Computed values

* amorphous In-Ga-Zn-O (In:Ga:Zn = 3:1:2), Zn atom (bonded to 4 O; 2.66 Å from the defect) at interstitial H (charge +1; as a hydroxyl; nearest metals Zn at 2.5 Å, In at 2.5 Å, Zn at 2.7 Å, In at 2.8 Å and Ga at 3.5 Å): HSE06 on r2SCAN geometries (remark: such values missed their lab check; a learned potential made the glass; includes a lasting rearrangement of the glass) quadrupole coupling C_Q of ⁶⁷Zn -19.1 MHz
* amorphous InGaZnO4 (cooled at 270 K/ps), Zn atom (bonded to 4 O; 3.65 Å from the defect) at interstitial H (charge -1; as a hydroxyl; nearest metals Zn at 2.4 Å, Ga at 2.4 Å, Ga at 2.5 Å, In at 2.7 Å and Zn at 2.7 Å): DFT-r2SCAN (remark: such values missed their lab check; a learned potential made the glass; the structure isn't a minimum in HSE06; it may ionize in a larger cell; metals trap two of the electrons, and in HSE06 such forms are almost never as stable as charge +1) quadrupole coupling C_Q of ⁶⁷Zn 21.4 MHz, field-gradient asymmetry η 0.52
* amorphous In-Ga-Zn-O (In:Ga:Zn = 5:1:3), Zn atom (bonded to 4 O; 2.42 Å from the defect) at interstitial H (charge +1; as a hydroxyl; nearest metals Zn at 2.4 Å, In at 2.7 Å, In at 2.9 Å, In at 2.9 Å and In at 2.9 Å): HSE06 on r2SCAN geometries (remark: such values missed their lab check; a learned potential made the glass; includes a lasting rearrangement of the glass) quadrupole coupling C_Q of ⁶⁷Zn -17.2 MHz
* amorphous In-Ga-Zn-O (In:Ga:Zn = 4:2:3), Zn atom (bonded to 4 O; 3.34 Å from the defect) at interstitial H (charge -1; as H on metal; nearest metals In at 1.9 Å, In at 2.1 Å, In at 3.0 Å, Zn at 3.3 Å and Ga at 3.6 Å): LAK on r2SCAN geometries (remark: such values missed their lab check; a learned potential made the glass; usually not the lowest form at this charge) quadrupole coupling C_Q of ⁶⁷Zn -33.8 MHz
* amorphous In-Ga-Zn-O (In:Ga:Zn = 1:1:4), Zn atom (neighbours O at 1.96, 1.97 and 2.08 Å; H at 1.65 Å; nearest metal Zn at 2.87 Å; 1.65 Å from the defect) at interstitial H (charge -1; as H on metal; nearest metals Zn at 1.7 Å, In at 2.0 Å, Zn at 2.4 Å, Zn at 3.1 Å and Ga at 3.3 Å): DFT-r2SCAN (remark: such values missed their lab check; a learned potential made the glass; usually not the lowest form at this charge; the sign means little, as η is near 1) quadrupole coupling C_Q of ⁶⁷Zn 21.8 MHz, field-gradient asymmetry η 0.88
* non-crystalline In-Zn oxide of metal composition In:Zn = 1:5, Zn atom (bonded to 4 O and 1 H; to 4 O without the defect; 1.90 Å from the defect) at interstitial H (charge -1; as H on metal; nearest metals Zn at 1.6 Å, Zn at 1.9 Å, Zn at 2.4 Å, Zn at 2.4 Å and Zn at 2.9 Å): HSE06 on r2SCAN geometries (remark: such values missed their lab check; a learned potential made the glass; usually not the lowest form at this charge) quadrupole coupling C_Q of ⁶⁷Zn -24.8 MHz
* non-crystalline In-Zn oxide of metal composition In:Zn = 1:3, Zn atom (bonded to 4 O; 2.43 Å from the defect) at an O vacancy holding one H (charge -1; as H on metal; the missing O was bonded to 2 In and 2 Zn; nearest metals Zn at 1.8 Å, In at 2.0 Å, In at 2.3 Å, Zn at 2.4 Å and Zn at 3.3 Å): LAK on r2SCAN geometries (remark: such values missed their lab check; a learned potential made the glass; it may ionize in a larger cell; metals trap two of the electrons, and in HSE06 such forms are almost never as stable as charge +1) quadrupole coupling C_Q of ⁶⁷Zn 27.7 MHz
* non-crystalline Ga-Zn oxide of metal composition Ga:Zn = 1:2, Zn atom (bonded to 4 O; 2.62 Å from the defect) at interstitial H (charge -1; as H on metal; nearest metals Zn at 1.7 Å, Zn at 1.7 Å, Zn at 2.6 Å, Ga at 2.6 Å and Zn at 3.4 Å): DFT-r2SCAN (remark: such values missed their lab check; a learned potential made the glass; usually not the lowest form at this charge) quadrupole coupling C_Q of ⁶⁷Zn -32.8 MHz, field-gradient asymmetry η 0.72
* non-crystalline In-Zn oxide of metal composition In:Zn = 1:1, Zn atom (bonded to 5 O; 3.56 Å from the defect) at an O vacancy holding one H (charge +1; as H on metal; the missing O was bonded to 3 In and 1 Zn; nearest metals In at 2.0 Å, In at 2.3 Å, In at 2.5 Å, Zn at 2.6 Å and Zn at 2.6 Å): DFT-r2SCAN (remark: such values missed their lab check; a learned potential made the glass; the sign means little, as η is near 1) quadrupole coupling C_Q of ⁶⁷Zn -10.7 MHz, field-gradient asymmetry η 0.96
* amorphous In-Ga-Zn oxide (In:Ga:Zn = 2:1:2), Zn atom (bonded to 5 O; 3.02 Å from the defect) at interstitial H (charge -1; as a hydroxyl; nearest metals Zn at 2.4 Å, Ga at 2.5 Å, Ga at 2.6 Å, In at 2.8 Å and Ga at 2.8 Å): DFT-r2SCAN (remark: such values missed their lab check; a learned potential made the glass; the structure isn't a minimum in HSE06; it may ionize in a larger cell; metals trap two of the electrons, and in HSE06 such forms are almost never as stable as charge +1; includes a lasting rearrangement of the glass) quadrupole coupling C_Q of ⁶⁷Zn -17.6 MHz, field-gradient asymmetry η 0.30
* amorphous In-Ga-Zn-O (In:Ga:Zn = 10:1:1), Zn atom (bonded to 4 O; 3.44 Å from the defect) at interstitial H (charge -1; as a hydroxyl; nearest metals In at 2.5 Å, In at 2.6 Å, In at 2.8 Å, In at 2.8 Å and Zn at 3.4 Å): HSE06 on r2SCAN geometries (remark: such values missed their lab check; a learned potential made the glass; it may ionize in a larger cell; metals trap two of the electrons, and in HSE06 such forms are almost never as stable as charge +1; the sign means little, as η is near 1) quadrupole coupling C_Q of ⁶⁷Zn -18.0 MHz
* non-crystalline Ga-Zn oxide of metal composition Ga:Zn = 1:5, Zn atom (bonded to 4 O at 1.87 to 2.04 Å), defect-free, melt-quenched sample 2: DFT-r2SCAN (remark: such values missed their lab check; a learned potential made the glass) quadrupole coupling C_Q of ⁶⁷Zn -18.6 MHz, field-gradient asymmetry η 0.71
* amorphous In-Ga-Zn-O (In:Ga:Zn = 5:1:6), Zn atom (bonded to 4 O at 1.88 to 2.01 Å), defect-free, melt-quenched sample 4: HSE06 on r2SCAN geometries (remark: such values missed their lab check; a learned potential made the glass) quadrupole coupling C_Q of ⁶⁷Zn 17.4 MHz
* amorphous In-Ga-Zn-O (In:Ga:Zn = 1:1:2), Zn atom (neighbours O at 1.91, 1.97, 1.99 and 2.04 Å; nearest metal Zn at 3.06 Å; 2.42 Å from the defect) at interstitial H (charge +1; as a hydroxyl; nearest metals Ga at 2.3 Å, Zn at 2.4 Å, Ga at 2.7 Å, Zn at 2.9 Å and Ga at 3.6 Å): HSE06 on r2SCAN geometries (remark: such values missed their lab check; a learned potential made the glass) quadrupole coupling C_Q of ⁶⁷Zn -15.4 MHz, field-gradient asymmetry η 0.74
* amorphous Ga-Zn oxide (Ga:Zn = 1:1), Zn atom (bonded to 5 O; 2.83 Å from the defect) at interstitial H (charge -1; as H on metal; nearest metals Zn at 1.7 Å, Zn at 1.9 Å, Zn at 2.3 Å, Zn at 2.8 Å and Zn at 3.0 Å): HSE06 on r2SCAN geometries (remark: such values missed their lab check; a learned potential made the glass; usually not the lowest form at this charge; includes a lasting rearrangement of the glass) quadrupole coupling C_Q of ⁶⁷Zn 13.6 MHz
* non-crystalline In-Zn oxide of metal composition In:Zn = 2:1, Zn atom (bonded to 4 O; 3.33 Å from the defect) at an O vacancy (charge 0; the missing O was bonded to 2 In and 2 Zn; nearest metals In at 1.7 Å, Zn at 2.2 Å, In at 2.4 Å, Zn at 2.6 Å and Zn at 3.3 Å): HSE06 on r2SCAN geometries (remark: such values missed their lab check; a learned potential made the glass) quadrupole coupling C_Q of ⁶⁷Zn 22.0 MHz
* amorphous In-Ga-Zn oxide (In:Ga:Zn = 2:1:3), Zn atom (bonded to 4 O at 1.91 to 2.03 Å), defect-free, quenched sample 1: HSE06 on r2SCAN geometries (remark: such values missed their lab check; a learned potential made the glass) quadrupole coupling C_Q of ⁶⁷Zn 23.9 MHz
* amorphous In-Ga-Zn-O (In:Ga:Zn = 1:3:6), Zn atom (bonded to 4 O; 3.95 Å from the defect) at an O vacancy (charge 0; the missing O was bonded to 2 Ga and 1 Zn; nearest metals Ga at 1.3 Å, Ga at 1.7 Å, Zn at 2.3 Å, Ga at 3.1 Å and Zn at 3.1 Å): HSE06 on r2SCAN geometries (remark: such values missed their lab check; a learned potential made the glass) quadrupole coupling C_Q of ⁶⁷Zn 20.9 MHz
* amorphous In-Ga-Zn-O (In:Ga:Zn = 1:3:2), Zn atom (bonded to 4 O; 3.24 Å from the defect) at an O vacancy (charge 0; the missing O was bonded to 1 In, 1 Ga and 1 Zn; nearest metals Zn at 1.7 Å, In at 2.0 Å, Ga at 2.6 Å, Zn at 3.2 Å and Ga at 3.6 Å): LAK on r2SCAN geometries (remark: such values missed their lab check; a learned potential made the glass) quadrupole coupling C_Q of ⁶⁷Zn 25.8 MHz